Computed values

ScAlN2 (P4/mmm), -2% uniaxial strain along [100] | PET-OMat-S (machine-learned potential) | volume 10 Å3/atom